With PBE, we obtain for the (110) surface of B2 CoFe in #221 (film thickness 4.0 Å) a surface energy of 2.27 J/m2.